Computed values

At the PBEsol level, monoclinic AlGa3TiO8 (space group Cm, No. 8) shows a low-frequency dielectric constant of 33.

At the r²SCAN level, monoclinic YSc2In2N5 (space group Cm, No. 8) shows a low-frequency dielectric constant of 47.

According to r²SCAN, tetragonal BaCu2S2 (space group I41/amd, No. 141) ((001) plane strained biaxially by -1%) has a low-frequency dielectric constant of 12.

At the PBEsol level, cubic indium phosphate (space group F-43m, No. 216) shows a low-frequency dielectric constant of 4.